Computed values

Task: estimate the r²SCAN result for Ba2HfTiO6 (space group P4mm, no. 99).
Answer: bulk modulus 154 GPa

Task: estimate the r²SCAN+rVV10 result for La8SiTe4S3 (space group R-3m, no. 166).
Answer: bulk modulus 67 GPa

Q: What does r²SCAN give for Sr4MgRh3O12 (space group Im-3m, no. 229)?
A: The bulk modulus is 152 GPa.

Task: estimate the r²SCAN result for Ca3Si5 (space group P-62m).
Answer: bulk modulus 54 GPa